Relaxed structures from a DFT study of AlI3 adsorbed on Al-terminated θ-CuAl2(001) precovered with 1.1 iPr-amd per nm²

They can include metastable forms and reference structures, such as a clean host or a free molecule. Learned potentials proposed many of the starting structures, and made any amorphous part.

A slab (Al81C16Cu30H34I3N4), relaxed in rev-vdW-DF2 with the first 60 atoms held:
168
Lattice="13.5152 0 0 0 13.5152 0 0 0 27.5" pbc="T T F"
Al 2.275 0.068 6
Al 5.474 0.428 6
Al 13.447 2.275 6
Al 3.131 2.635 6
Al 7.681 2.771 6
Al 10.88 3.131 6
Al 5.338 4.978 6
Al 8.537 5.338 6
Al 13.087 5.474 6
Al 2.771 5.834 6
Al 10.744 7.681 6
Al 0.428 8.041 6
Al 4.978 8.177 6
Al 8.177 8.537 6
Al 2.635 10.384 6
Al 5.834 10.744 6
Al 10.384 10.88 6
Al 0.068 11.24 6
Al 8.041 13.087 6
Al 11.24 13.447 6
Cu 0 0 7.218
Cu 9.461 1.352 7.218
Cu 5.406 2.703 7.218
Cu 1.352 4.055 7.218
Cu 10.812 5.406 7.218
Cu 6.758 6.758 7.218
Cu 2.703 8.109 7.218
Cu 12.164 9.461 7.218
Cu 8.109 10.812 7.218
Cu 4.055 12.164 7.218
Al 3.987 0.924 8.435
Al 7.186 1.284 8.435
Al 11.736 1.419 8.435
Al 1.419 1.779 8.435
Al 9.393 3.627 8.435
Al 12.591 3.987 8.435
Al 3.627 4.122 8.435
Al 6.826 4.482 8.435
Al 1.284 6.33 8.435
Al 4.482 6.69 8.435
Al 9.033 6.826 8.435
Al 12.232 7.186 8.435
Al 6.69 9.033 8.435
Al 9.889 9.393 8.435
Al 0.924 9.529 8.435
Al 4.122 9.889 8.435
Al 12.096 11.736 8.435
Al 1.779 12.096 8.435
Al 6.33 12.232 8.435
Al 9.529 12.591 8.435
Cu 0 0 9.653
Cu 9.461 1.352 9.653
Cu 5.406 2.703 9.653
Cu 1.352 4.055 9.653
Cu 10.812 5.406 9.653
Cu 6.758 6.758 9.653
Cu 2.703 8.109 9.653
Cu 12.164 9.461 9.653
Cu 8.109 10.812 9.653
Cu 4.055 12.164 9.653
Al 2.249 0.059 10.833
Al 5.454 0.417 10.821
Al 13.426 2.288 10.825
Al 3.094 2.597 10.76
Al 7.667 2.834 10.774
Al 10.861 3.152 10.831
Al 8.526 5.365 10.822
Al 13.088 5.538 10.789
Al 2.777 5.847 10.817
Al 8.249 8.508 10.786
Al 2.625 10.392 10.792
Al 5.825 10.691 10.785
Al 10.402 10.873 10.843
Al 0.097 11.252 10.775
Al 8.008 13.089 10.796
Al 11.23 13.429 10.79
Al 5.332 4.995 10.859
Al 10.78 7.694 10.886
Al 0.437 8.066 10.907
Al 4.973 8.12 10.892
Cu 13.512 0.055 12.112
Cu 9.417 1.395 12.117
Cu 5.396 2.721 12.1
Cu 1.308 4.03 12.126
Cu 10.755 5.442 12.132
Cu 12.2 9.489 12.135
Cu 8.156 10.822 12.117
Cu 6.768 6.723 12.16
Cu 2.734 8.1 12.219
Cu 3.979 12.185 12.168
Al 3.797 1.044 12.963
Al 7.128 1.19 13.004
Al 9.087 3.723 13.016
Al 12.505 3.986 13.013
Al 3.599 4.236 12.966
Al 1.049 9.906 13.03
Al 4.265 9.889 13.023
Al 11.692 1.475 13.056
Al 1.135 6.357 13.066
Al 6.773 9.034 13.072
Al 12.114 11.777 13.084
Al 6.312 12.202 13.089
Al 9.612 12.623 13.051
Al 9.919 9.397 13.22
Al 9.016 6.856 13.253
Al 12.096 7.249 13.338
Al 1.241 1.857 13.383
Al 6.544 4.553 13.435
Al 4.574 6.711 13.426
Al 1.77 12.547 13.506
H 6.328 2.53 14.944
H 0.153 3.566 15.067
N 1.017 1.735 15.313
N 5.914 4.497 15.288
H 4.279 8.546 15.266
N 4.95 6.618 15.351
H 2.306 11.056 15.383
N 1.732 13.019 15.407
H 4.022 2.575 15.786
Al 11.297 7.697 15.75
C 0.487 2.979 15.947
C 6.126 3.131 15.857
H 2.338 4.111 15.855
C 1.341 0.638 16.02
C 5.371 5.509 15.986
H 6.588 8.671 16.032
H 4.297 12.229 16.016
I 9.052 6.26 16.139
C 4.571 7.859 16.086
I 10.285 10.19 16.05
H 8.271 3.324 16.174
C 2.172 11.818 16.179
H 12.048 2.09 16.322
H 2.516 7.215 16.424
H 5.092 1.38 16.55
C 4.888 2.459 16.455
C 1.549 3.878 16.587
H 0.105 11.308 16.649
C 7.387 2.951 16.709
C 12.731 2.817 16.789
H 12.213 3.788 16.831
C 5.765 8.545 16.754
C 3.565 11.974 16.798
H 7.53 1.875 16.896
H 1.075 4.825 16.889
C 3.314 7.756 16.955
H 5.471 9.546 17.104
C 1.105 11.206 17.099
H 2.941 8.77 17.159
H 1.292 10.129 17.217
H 3.87 11.02 17.254
C 1.237 0.678 17.527
H 4.616 2.834 17.451
H 2.026 3.44 17.477
C 5.181 5.369 17.477
H 6.173 7.998 17.615
H 3.623 12.744 17.579
H 7.346 3.458 17.683
H 4.137 5.095 17.695
H 0.24 0.333 17.838
H 12.919 2.507 17.824
I 12.79 7.281 17.82
H 1.378 1.69 17.91
H 5.836 4.605 17.896
H 3.475 7.272 17.927
H 1.974 0.032 18.003
H 5.389 6.308 17.994
H 1.079 11.643 18.105

A slab (Al81C16Cu30H34I3N4), relaxed in rev-vdW-DF2 with the first 60 atoms held:
168
Lattice="13.5152 0 0 0 13.5152 0 0 0 27.5" pbc="T T F"
Al 2.275 0.068 6
Al 5.474 0.428 6
Al 13.447 2.275 6
Al 3.131 2.635 6
Al 7.681 2.771 6
Al 10.88 3.131 6
Al 5.338 4.978 6
Al 8.537 5.338 6
Al 13.087 5.474 6
Al 2.771 5.834 6
Al 10.744 7.681 6
Al 0.428 8.041 6
Al 4.978 8.177 6
Al 8.177 8.537 6
Al 2.635 10.384 6
Al 5.834 10.744 6
Al 10.384 10.88 6
Al 0.068 11.24 6
Al 8.041 13.087 6
Al 11.24 13.447 6
Cu 0 0 7.218
Cu 9.461 1.352 7.218
Cu 5.406 2.703 7.218
Cu 1.352 4.055 7.218
Cu 10.812 5.406 7.218
Cu 6.758 6.758 7.218
Cu 2.703 8.109 7.218
Cu 12.164 9.461 7.218
Cu 8.109 10.812 7.218
Cu 4.055 12.164 7.218
Al 3.987 0.924 8.435
Al 7.186 1.284 8.435
Al 11.736 1.419 8.435
Al 1.419 1.779 8.435
Al 9.393 3.627 8.435
Al 12.591 3.987 8.435
Al 3.627 4.122 8.435
Al 6.826 4.482 8.435
Al 1.284 6.33 8.435
Al 4.482 6.69 8.435
Al 9.033 6.826 8.435
Al 12.232 7.186 8.435
Al 6.69 9.033 8.435
Al 9.889 9.393 8.435
Al 0.924 9.529 8.435
Al 4.122 9.889 8.435
Al 12.096 11.736 8.435
Al 1.779 12.096 8.435
Al 6.33 12.232 8.435
Al 9.529 12.591 8.435
Cu 0 0 9.653
Cu 9.461 1.352 9.653
Cu 5.406 2.703 9.653
Cu 1.352 4.055 9.653
Cu 10.812 5.406 9.653
Cu 6.758 6.758 9.653
Cu 2.703 8.109 9.653
Cu 12.164 9.461 9.653
Cu 8.109 10.812 9.653
Cu 4.055 12.164 9.653
Al 2.29 0.077 10.81
Al 5.484 0.426 10.83
Al 13.418 2.277 10.809
Al 3.15 2.633 10.816
Al 7.695 2.805 10.8
Al 10.864 3.13 10.831
Al 13.094 5.502 10.804
Al 2.802 5.821 10.79
Al 10.702 7.706 10.786
Al 0.437 8.046 10.827
Al 4.964 8.203 10.783
Al 8.159 8.56 10.822
Al 2.646 10.412 10.835
Al 5.809 10.744 10.778
Al 10.361 10.865 10.848
Al 0.109 11.237 10.763
Al 8.039 13.069 10.844
Al 11.217 13.388 10.77
Al 5.334 4.978 10.863
Al 8.523 5.355 10.857
Cu 5.425 2.74 12.138
Cu 1.327 4.061 12.099
Cu 10.784 5.434 12.139
Cu 12.123 9.454 12.134
Cu 8.104 10.806 12.136
Cu 0.072 13.491 12.145
Cu 9.456 1.271 12.162
Cu 6.738 6.8 12.151
Cu 2.717 8.194 12.151
Cu 4.005 12.219 12.152
Al 7.154 1.204 13.032
Al 11.751 1.442 13.016
Al 1.606 1.751 12.958
Al 4.402 6.578 13.002
Al 9.086 7.127 13.005
Al 12.344 7.153 13.032
Al 6.357 9.161 12.991
Al 0.925 9.764 12.977
Al 11.995 11.806 12.96
Al 9.265 3.641 13.053
Al 12.551 3.945 13.08
Al 1.335 6.333 13.11
Al 6.299 12.205 13.095
Al 3.521 4.005 13.248
Al 4.116 0.939 13.273
Al 6.792 4.548 13.275
Al 9.928 9.692 13.426
Al 9.408 12.545 13.422
Al 3.812 10.133 13.453
Al 1.848 12.285 13.522
H 0.057 0.731 15.07
H 4.434 8.486 15.136
H 10.556 8.087 15.15
H 8.554 0.652 15.306
N 10.063 10.057 15.337
N 3.502 10.295 15.365
N 9.388 12.302 15.374
N 2.035 12.145 15.484
H 10.981 0.973 15.675
H 1.617 1.393 15.67
Al 3.89 3.623 15.74
H 12.618 9.242 15.834
H 12.77 12.006 15.827
C 0.741 0.781 15.931
C 10.5 8.793 16.006
C 4.142 9.104 16.012
C 9.776 11.184 16.014
C 9.048 0.051 16.095
I 4.666 1.031 16.101
I 6.291 4.865 16.13
H 6.13 9.98 16.059
C 2.814 11.205 16.072
H 2.27 8.021 16.175
H 8.468 8.16 16.429
C 1.147 12.911 16.414
C 10.273 0.872 16.513
C 11.928 8.794 16.565
H 0.214 1.303 16.744
H 12.243 7.751 16.729
C 5.479 9.376 16.714
C 13.405 12.092 16.728
H 9.951 1.884 16.803
C 3.17 8.207 16.783
C 9.452 8.157 16.923
H 5.98 8.413 16.899
H 3.648 7.235 16.975
H 7.22 12.738 16.954
H 9.728 7.108 17.11
H 0.134 11.074 17.059
C 8.007 13.461 17.215
H 7.526 0.927 17.334
H 1.699 13.087 17.347
H 10.817 0.436 17.363
H 12.044 9.322 17.522
C 9.891 11.186 17.521
H 12.814 12.585 17.515
C 2.943 11.219 17.582
I 2.358 4.225 17.715
H 5.39 9.896 17.677
H 2.852 8.612 17.753
H 9.353 8.653 17.897
H 10.589 10.425 17.868
H 3.637 10.463 17.935
H 3.332 12.2 17.896
H 10.235 12.153 17.891
H 8.911 10.978 17.973
H 1.983 11.059 18.089
H 8.434 13.188 18.187

A slab (Al81C16Cu30H34I3N4), relaxed in rev-vdW-DF2 with the first 60 atoms held:
168
Lattice="13.5152 0 0 0 13.5152 0 0 0 27.5" pbc="T T F"
Al 2.275 0.068 6
Al 5.474 0.428 6
Al 13.447 2.275 6
Al 3.131 2.635 6
Al 7.681 2.771 6
Al 10.88 3.131 6
Al 5.338 4.978 6
Al 8.537 5.338 6
Al 13.087 5.474 6
Al 2.771 5.834 6
Al 10.744 7.681 6
Al 0.428 8.041 6
Al 4.978 8.177 6
Al 8.177 8.537 6
Al 2.635 10.384 6
Al 5.834 10.744 6
Al 10.384 10.88 6
Al 0.068 11.24 6
Al 8.041 13.087 6
Al 11.24 13.447 6
Cu 0 0 7.218
Cu 9.461 1.352 7.218
Cu 5.406 2.703 7.218
Cu 1.352 4.055 7.218
Cu 10.812 5.406 7.218
Cu 6.758 6.758 7.218
Cu 2.703 8.109 7.218
Cu 12.164 9.461 7.218
Cu 8.109 10.812 7.218
Cu 4.055 12.164 7.218
Al 3.987 0.924 8.435
Al 7.186 1.284 8.435
Al 11.736 1.419 8.435
Al 1.419 1.779 8.435
Al 9.393 3.627 8.435
Al 12.591 3.987 8.435
Al 3.627 4.122 8.435
Al 6.826 4.482 8.435
Al 1.284 6.33 8.435
Al 4.482 6.69 8.435
Al 9.033 6.826 8.435
Al 12.232 7.186 8.435
Al 6.69 9.033 8.435
Al 9.889 9.393 8.435
Al 0.924 9.529 8.435
Al 4.122 9.889 8.435
Al 12.096 11.736 8.435
Al 1.779 12.096 8.435
Al 6.33 12.232 8.435
Al 9.529 12.591 8.435
Cu 0 0 9.653
Cu 9.461 1.352 9.653
Cu 5.406 2.703 9.653
Cu 1.352 4.055 9.653
Cu 10.812 5.406 9.653
Cu 6.758 6.758 9.653
Cu 2.703 8.109 9.653
Cu 12.164 9.461 9.653
Cu 8.109 10.812 9.653
Cu 4.055 12.164 9.653
Al 2.244 0.054 10.831
Al 5.521 0.421 10.789
Al 13.451 2.257 10.841
Al 3.104 2.585 10.761
Al 7.692 2.792 10.822
Al 10.899 3.13 10.831
Al 5.321 4.981 10.812
Al 8.545 5.336 10.834
Al 13.102 5.507 10.796
Al 2.762 5.83 10.836
Al 4.985 8.205 10.806
Al 8.215 8.523 10.799
Al 2.595 10.408 10.776
Al 5.839 10.744 10.809
Al 10.375 10.9 10.779
Al 0.053 11.263 10.82
Al 11.217 13.443 10.78
Al 10.745 7.68 10.869
Al 0.415 8.055 10.858
Al 8.059 13.111 10.851
Cu 9.436 1.398 12.135
Cu 5.458 2.679 12.138
Cu 10.829 5.436 12.136
Cu 6.738 6.774 12.097
Cu 2.679 8.134 12.14
Cu 8.139 10.878 12.147
Cu 3.999 12.166 12.137
Cu 13.502 13.504 12.136
Cu 1.357 3.975 12.167
Cu 12.16 9.502 12.151
Al 3.819 1.014 12.928
Al 12.565 3.914 13.033
Al 3.656 4.149 13.038
Al 6.948 4.48 13.032
Al 9.835 9.306 13.024
Al 0.996 9.846 12.993
Al 4.218 9.867 13.037
Al 11.755 11.857 13
Al 6.321 12.373 12.975
Al 11.712 1.401 13.094
Al 1.155 6.343 13.051
Al 4.453 6.653 13.084
Al 6.724 9.045 13.103
Al 9.47 3.647 13.245
Al 8.94 6.739 13.226
Al 7.254 1.409 13.35
Al 12.199 7.245 13.275
Al 1.244 1.745 13.446
Al 1.815 12.427 13.448
Al 9.22 12.825 13.48
H 5.717 2.571 15.013
H 2.242 10.768 15.205
N 7.299 1.305 15.286
H 0.434 3.39 15.325
H 10.116 11.465 15.327
N 1.235 1.511 15.4
N 1.87 12.767 15.37
N 8.879 13.095 15.385
H 4.799 0.36 15.515
H 2.88 3.664 15.691
Al 9.309 6.333 15.71
C 6.137 2.034 15.886
H 4.359 11.689 15.944
C 1.589 0.384 16.043
C 8.077 0.469 15.998
I 10.14 3.742 16.032
C 0.923 2.788 16.116
I 11.711 7.58 16.117
C 2.198 11.477 16.057
C 9.652 12.061 16.141
H 7.973 10.69 16.228
H 11.493 13.2 16.24
C 5.031 1.072 16.323
H 0.113 10.979 16.383
H 4.119 1.642 16.544
C 2.161 3.593 16.524
H 7.245 3.776 16.597
C 3.598 11.375 16.674
H 1.856 4.618 16.787
C 6.41 3.137 16.911
H 3.793 10.319 16.922
C 1.069 10.917 16.926
C 8.781 11.044 16.887
C 10.853 12.609 16.917
H 12.609 2 17.019
H 5.515 3.775 16.976
H 1.267 9.853 17.13
H 5.286 0.487 17.219
C 13.408 2.719 17.25
H 9.395 10.169 17.153
H 11.449 11.765 17.299
H 2.684 3.17 17.395
H 12.942 3.709 17.351
C 8.081 0.599 17.503
C 1.676 0.385 17.552
H 3.744 11.959 17.593
I 7.778 6.975 17.667
H 8.576 1.549 17.76
H 8.325 11.42 17.812
H 10.584 13.247 17.77
H 7.066 0.638 17.909
H 2.072 1.334 17.923
H 6.623 2.767 17.923
H 0.954 11.424 17.893
H 2.32 13.102 17.916
H 0.678 0.242 17.989
H 8.612 13.306 17.998
H 0.331 2.465 18.223

A slab (Al81C16Cu30H34I3N4), relaxed in rev-vdW-DF2 with the first 60 atoms held:
168
Lattice="13.5152 0 0 0 13.5152 0 0 0 27.5" pbc="T T F"
Al 2.275 0.068 6
Al 5.474 0.428 6
Al 13.447 2.275 6
Al 3.131 2.635 6
Al 7.681 2.771 6
Al 10.88 3.131 6
Al 5.338 4.978 6
Al 8.537 5.338 6
Al 13.087 5.474 6
Al 2.771 5.834 6
Al 10.744 7.681 6
Al 0.428 8.041 6
Al 4.978 8.177 6
Al 8.177 8.537 6
Al 2.635 10.384 6
Al 5.834 10.744 6
Al 10.384 10.88 6
Al 0.068 11.24 6
Al 8.041 13.087 6
Al 11.24 13.447 6
Cu 0 0 7.218
Cu 9.461 1.352 7.218
Cu 5.406 2.703 7.218
Cu 1.352 4.055 7.218
Cu 10.812 5.406 7.218
Cu 6.758 6.758 7.218
Cu 2.703 8.109 7.218
Cu 12.164 9.461 7.218
Cu 8.109 10.812 7.218
Cu 4.055 12.164 7.218
Al 3.987 0.924 8.435
Al 7.186 1.284 8.435
Al 11.736 1.419 8.435
Al 1.419 1.779 8.435
Al 9.393 3.627 8.435
Al 12.591 3.987 8.435
Al 3.627 4.122 8.435
Al 6.826 4.482 8.435
Al 1.284 6.33 8.435
Al 4.482 6.69 8.435
Al 9.033 6.826 8.435
Al 12.232 7.186 8.435
Al 6.69 9.033 8.435
Al 9.889 9.393 8.435
Al 0.924 9.529 8.435
Al 4.122 9.889 8.435
Al 12.096 11.736 8.435
Al 1.779 12.096 8.435
Al 6.33 12.232 8.435
Al 9.529 12.591 8.435
Cu 0 0 9.653
Cu 9.461 1.352 9.653
Cu 5.406 2.703 9.653
Cu 1.352 4.055 9.653
Cu 10.812 5.406 9.653
Cu 6.758 6.758 9.653
Cu 2.703 8.109 9.653
Cu 12.164 9.461 9.653
Cu 8.109 10.812 9.653
Cu 4.055 12.164 9.653
Al 2.247 0.053 10.846
Al 5.523 0.41 10.801
Al 3.107 2.587 10.783
Al 7.693 2.791 10.83
Al 10.923 3.117 10.778
Al 5.309 4.996 10.801
Al 8.552 5.353 10.827
Al 13.111 5.522 10.796
Al 2.759 5.842 10.842
Al 10.724 7.694 10.838
Al 4.996 8.216 10.798
Al 8.187 8.533 10.833
Al 2.614 10.402 10.794
Al 5.844 10.745 10.804
Al 10.371 10.898 10.773
Al 0.066 11.268 10.814
Al 11.213 13.432 10.773
Al 13.472 2.257 10.858
Al 0.423 8.074 10.865
Al 8.056 13.088 10.87
Cu 9.422 1.364 12.112
Cu 5.449 2.692 12.131
Cu 10.855 5.458 12.114
Cu 6.769 6.797 12.125
Cu 2.69 8.151 12.148
Cu 12.165 9.526 12.122
Cu 3.995 12.152 12.142
Cu 13.489 13.512 12.137
Cu 1.349 4.004 12.166
Cu 8.139 10.845 12.182
Al 3.863 0.989 12.956
Al 12.538 3.921 13.024
Al 3.652 4.174 13.049
Al 6.91 4.498 13.027
Al 9.857 9.26 13.012
Al 4.321 9.841 13.017
Al 0.999 9.866 13.01
Al 11.738 11.852 12.995
Al 6.305 12.3 13.031
Al 11.683 1.426 13.075
Al 9.43 3.654 13.075
Al 1.152 6.369 13.063
Al 4.472 6.677 13.088
Al 7.21 1.34 13.295
Al 8.992 6.619 13.285
Al 12.199 7.295 13.251
Al 6.832 8.995 13.327
Al 1.298 1.759 13.384
Al 1.8 12.445 13.463
Al 9.226 12.823 13.523
H 5.676 2.555 14.934
H 0.561 3.515 15.109
N 7.358 1.431 15.216
N 1.173 1.58 15.325
H 2.333 10.869 15.253
N 1.822 12.844 15.374
N 9.005 13.294 15.416
H 10.109 11.574 15.553
H 4.889 0.483 15.84
C 6.223 2.192 15.825
Al 9.255 6.838 15.826
H 11.765 13.323 15.775
H 2.859 3.624 15.941
C 1.474 0.463 16.012
C 8.26 0.76 15.956
C 0.815 2.877 15.979
I 11.595 8.228 16.028
H 4.357 11.896 16.017
H 7.368 4.018 16.148
C 2.21 11.587 16.091
I 7.153 8.588 16.158
H 12.249 2.342 16.303
C 9.855 12.393 16.257
H 0.154 10.956 16.387
C 5.24 1.26 16.536
C 6.547 3.458 16.618
C 1.997 3.607 16.628
H 5.658 4.11 16.618
C 11.203 12.994 16.665
C 13.057 2.873 16.83
H 1.707 4.651 16.826
C 3.59 11.613 16.753
H 4.364 1.834 16.875
C 1.105 10.954 16.941
H 12.724 3.912 16.981
H 1.368 9.903 17.139
H 3.832 10.599 17.109
H 8.092 11.448 17.119
H 11.8 12.222 17.176
H 11.105 0.339 17.341
H 5.673 0.757 17.413
C 8.475 1.207 17.383
H 8.777 2.265 17.366
C 9.12 11.7 17.413
C 1.387 0.471 17.52
H 2.327 3.172 17.582
H 9.637 10.756 17.643
H 3.672 12.294 17.612
H 6.819 3.276 17.665
H 0.368 0.193 17.827
H 13.186 2.422 17.823
H 9.254 0.645 17.89
H 1.6 1.458 17.933
H 0.948 11.443 17.911
H 7.559 1.136 17.981
I 9.481 5.418 17.978
H 2.078 13.273 17.97
H 9.087 12.29 18.338

A slab (Al81C16Cu30H34I3N4), relaxed in rev-vdW-DF2 with the first 60 atoms held:
168
Lattice="13.5152 0 0 0 13.5152 0 0 0 27.5" pbc="T T F"
Al 2.275 0.068 6
Al 5.474 0.428 6
Al 13.447 2.275 6
Al 3.131 2.635 6
Al 7.681 2.771 6
Al 10.88 3.131 6
Al 5.338 4.978 6
Al 8.537 5.338 6
Al 13.087 5.474 6
Al 2.771 5.834 6
Al 10.744 7.681 6
Al 0.428 8.041 6
Al 4.978 8.177 6
Al 8.177 8.537 6
Al 2.635 10.384 6
Al 5.834 10.744 6
Al 10.384 10.88 6
Al 0.068 11.24 6
Al 8.041 13.087 6
Al 11.24 13.447 6
Cu 0 0 7.218
Cu 9.461 1.352 7.218
Cu 5.406 2.703 7.218
Cu 1.352 4.055 7.218
Cu 10.812 5.406 7.218
Cu 6.758 6.758 7.218
Cu 2.703 8.109 7.218
Cu 12.164 9.461 7.218
Cu 8.109 10.812 7.218
Cu 4.055 12.164 7.218
Al 3.987 0.924 8.435
Al 7.186 1.284 8.435
Al 11.736 1.419 8.435
Al 1.419 1.779 8.435
Al 9.393 3.627 8.435
Al 12.591 3.987 8.435
Al 3.627 4.122 8.435
Al 6.826 4.482 8.435
Al 1.284 6.33 8.435
Al 4.482 6.69 8.435
Al 9.033 6.826 8.435
Al 12.232 7.186 8.435
Al 6.69 9.033 8.435
Al 9.889 9.393 8.435
Al 0.924 9.529 8.435
Al 4.122 9.889 8.435
Al 12.096 11.736 8.435
Al 1.779 12.096 8.435
Al 6.33 12.232 8.435
Al 9.529 12.591 8.435
Cu 0 0 9.653
Cu 9.461 1.352 9.653
Cu 5.406 2.703 9.653
Cu 1.352 4.055 9.653
Cu 10.812 5.406 9.653
Cu 6.758 6.758 9.653
Cu 2.703 8.109 9.653
Cu 12.164 9.461 9.653
Cu 8.109 10.812 9.653
Cu 4.055 12.164 9.653
Al 2.252 0.065 10.848
Al 5.508 0.425 10.782
Al 3.113 2.587 10.781
Al 7.68 2.748 10.849
Al 10.922 3.106 10.776
Al 5.307 4.98 10.809
Al 8.53 5.3 10.778
Al 13.112 5.514 10.805
Al 2.774 5.825 10.823
Al 10.734 7.704 10.807
Al 4.978 8.207 10.809
Al 8.196 8.543 10.794
Al 2.595 10.411 10.769
Al 5.833 10.747 10.81
Al 10.381 10.918 10.786
Al 0.058 11.269 10.824
Al 8.043 13.1 10.841
Al 11.221 13.439 10.774
Al 13.471 2.253 10.861
Al 0.431 8.08 10.87
Cu 13.508 0.004 12.137
Cu 9.426 1.356 12.11
Cu 10.825 5.441 12.1
Cu 6.743 6.778 12.103
Cu 2.682 8.136 12.14
Cu 8.132 10.869 12.146
Cu 3.997 12.169 12.128
Cu 5.468 2.686 12.154
Cu 1.341 3.991 12.168
Cu 12.176 9.521 12.159
Al 3.888 0.997 12.98
Al 12.509 3.891 13.004
Al 6.938 4.505 13.015
Al 9.868 9.343 13.043
Al 1.028 9.869 13.02
Al 4.189 9.879 13.042
Al 11.791 11.868 13.011
Al 6.311 12.38 12.979
Al 11.673 1.384 13.097
Al 9.429 3.652 13.068
Al 3.638 4.118 13.073
Al 1.248 6.324 13.097
Al 4.449 6.636 13.082
Al 9.027 6.86 13.057
Al 12.286 7.204 13.088
Al 6.683 9.065 13.078
Al 7.256 1.363 13.369
Al 1.324 1.76 13.386
Al 1.818 12.436 13.442
Al 9.253 12.792 13.441
H 6.488 3.12 15.159
H 0.228 3.365 15.151
H 2.831 11.033 15.183
H 9.776 11.145 15.175
N 7.477 1.341 15.318
N 1.128 1.544 15.329
N 1.965 12.876 15.342
N 8.792 12.926 15.345
H 4.629 12.539 15.801
C 8.054 0.328 15.99
C 1.533 0.453 16
H 4.831 1.545 16.045
C 6.797 2.471 16.003
C 0.581 2.754 16.005
H 2.471 3.823 15.97
C 2.63 11.728 16.026
C 9.389 11.742 16.028
H 7.496 10.671 16.125
H 8.597 3.663 16.18
H 11.349 12.651 16.217
H 12.142 1.854 16.321
I 6.384 7.313 16.432
I 10.651 6.556 16.537
H 0.748 10.756 16.512
C 4.022 12.05 16.58
C 5.475 2.144 16.71
C 1.644 3.634 16.673
C 8.412 10.791 16.726
C 12.836 2.528 16.849
C 7.756 3.346 16.818
H 8.889 9.8 16.797
C 10.645 12.077 16.841
H 4.947 3.087 16.921
H 1.197 4.606 16.933
H 4.525 11.109 16.858
H 12.322 3.493 16.984
C 1.74 10.906 16.966
H 7.201 4.242 17.147
H 2.197 9.914 17.108
H 11.143 11.142 17.144
C 7.779 0.155 17.467
C 1.47 0.428 17.511
H 4.014 12.7 17.467
H 2.071 3.206 17.591
H 6.883 13.04 17.586
H 5.591 1.606 17.66
H 8.168 2.867 17.716
Al 8.431 6.623 17.701
H 8.13 11.096 17.743
H 13.034 2.117 17.847
H 10.441 12.66 17.751
H 0.526 13.473 17.827
H 1.511 1.429 17.94
H 2.287 13.359 17.937
H 7.582 1.103 17.966
H 1.607 11.354 17.959
H 8.605 13.18 17.984
I 8.297 6.06 20.13
